DFT results

Sc3NiGe3 (C2/m) by DFT (r2SCAN) → n(Sc 3d) per atom summed over filled states 1.9, Sc 3d-band center vs. E_F (occupied states) -1.92 eV, n(Ni 3d) per atom summed over filled states 8.9, Ni 3d-band center vs. E_F (occupied states) -2.17 eV, n(Ge 4s) per atom summed over filled states 1.4, Ge 4s-band center vs. E_F (occupied states) -9.07 eV
Cs3Re3S4I4 (Fm-3m) by r2SCAN+rVV10 → n(Cs 5p) per atom summed over filled states 6.0, normalized first moment of the occupied Cs 5p projected density of states about the VBM -7.43 eV, n(Re 5d) per atom summed over filled states 5.5, normalized first moment of the occupied Re 5d projected density of states about the VBM -2.92 eV, n(S 3p) per atom summed over filled states 4.5, normalized first moment of the occupied S 3p projected density of states about the VBM -3.01 eV
AgBr₆Mg₂Na (C2/c) by r2SCAN+rVV10 → n(Ag 4d) per atom summed over filled states 9.9, normalized first moment of the occupied Ag 4d projected density of states about the VBM -1.80 eV, n(Br 4p) per atom summed over filled states 5.7, normalized first moment of the occupied Br 4p projected density of states about the VBM -2.34 eV
Al₃Ca₃PtSn₂ (P-62m) by DFT (r2SCAN) → n(Pt 5d) per atom summed over filled states 9.1, Pt 5d-band center vs. E_F (occupied states) -3.34 eV, n(Al 3p) per atom summed over filled states 2.4, Al 3p-band center vs. E_F (occupied states) -2.92 eV, n(Sn 5s) per atom summed over filled states 1.5, Sn 5s-band center vs. E_F (occupied states) -7.21 eV
AgO₈S₂Sb (R-3) by DFT (r2SCAN) → n(Ag 4d) per atom summed over filled states 10, normalized first moment of the occupied Ag 4d projected density of states about the VBM -0.96 eV, n(Sb 5s) per atom summed over filled states 1.9, normalized first moment of the occupied Sb 5s projected density of states about the VBM -6.20 eV, n(Sb 5p) per atom summed over filled states 1.2, normalized first moment of the occupied Sb 5p projected density of states about the VBM -6.09 eV
AtFeO₆Ra (P312) by r2SCAN+U → n(Fe 3d) per atom summed over filled states 5.6, normalized first moment of the occupied Fe 3d projected density of states about the VBM -5.47 eV, n(At 6p) per atom summed over filled states 1.5, normalized first moment of the occupied At 6p projected density of states about the VBM -5.52 eV, n(O 2p) per atom summed over filled states 5.0, normalized first moment of the occupied O 2p projected density of states about the VBM -2.32 eV
Ag₄AuSe₂ (Cc) by DFT (r2SCAN) → n(Ag 4d) per atom summed over filled states 9.8, Ag 4d-band center vs. E_F (occupied states) -4.32 eV, n(Au 5d) per atom summed over filled states 9.7, Au 5d-band center vs. E_F (occupied states) -4.11 eV, n(Se 4p) per atom summed over filled states 4.8, Se 4p-band center vs. E_F (occupied states) -3.23 eV
Bi₅FrS₈ (C2/m) by r2SCAN+rVV10 → n(Bi 6s) per atom summed over filled states 2.0, normalized first moment of the occupied Bi 6s projected density of states about the VBM -9.93 eV, n(Bi 6p) per atom summed over filled states 2.2, n(S 3p) per atom summed over filled states 4.7, normalized first moment of the occupied S 3p projected density of states about the VBM -2.21 eV
CsHO₈P₂Zn₂ (Cmce) by DFT (r2SCAN) → n(P 3p) per atom summed over filled states 1.1, normalized first moment of the occupied P 3p projected density of states about the VBM -4.99 eV, n(O 2p) per atom summed over filled states 5.1, normalized first moment of the occupied O 2p projected density of states about the VBM -2.83 eV
MgPd2F8 (C2/m) by DFT (r2SCAN) → n(Pd 4d) per atom summed over filled states 7.9, normalized first moment of the occupied Pd 4d projected density of states about the VBM -2.52 eV, n(F 2p) per atom summed over filled states 5.6, normalized first moment of the occupied F 2p projected density of states about the VBM -3.15 eV
B₄Eu₂Rh₄Ru (Fmmm) by DFT (r2SCAN) → n(Eu 5d) per atom summed over filled states 1.6, Eu 5d-band center vs. E_F (occupied states) -3.13 eV, n(Eu 4f) per atom summed over filled states 6.7, Eu 4f-band center vs. E_F (occupied states) -0.42 eV, n(Ru 4d) per atom summed over filled states 7.2, Ru 4d-band center vs. E_F (occupied states) -2.36 eV
AlN₂Ti₄ (Cmcm) by DFT (r2SCAN) → n(Ti 3d) per atom summed over filled states 2.8, Ti 3d-band center vs. E_F (occupied states) -2.42 eV, n(Al 3p) per atom summed over filled states 2.5, Al 3p-band center vs. E_F (occupied states) -2.56 eV, n(N 2p) per atom summed over filled states 4.1, N 2p-band center vs. E_F (occupied states) -5.24 eV
alpha-Ta5Si3 (I4/mcm) by DFT (r2SCAN) → n(Ta 5d) per atom summed over filled states 4.2, Ta 5d-band center vs. E_F (occupied states) -2.99 eV, n(Si 3p) per atom summed over filled states 2.9, Si 3p-band center vs. E_F (occupied states) -4.50 eV
TiMnAs (Pnma) by DFT (r2SCAN) → n(As 4p) per atom summed over filled states 4.0, As 4p-band center vs. E_F (occupied states) -4.84 eV
C₈H₁₃NO₃ (P-1) by r2SCAN+rVV10 → n(N 2p) per atom summed over filled states 3.2, normalized first moment of the occupied N 2p projected density of states about the VBM -3.25 eV
PdSbO4 (P2/c) by DFT (r2SCAN) → n(O 2p) per atom summed over filled states 5.0, normalized first moment of the occupied O 2p projected density of states about the VBM -4.32 eV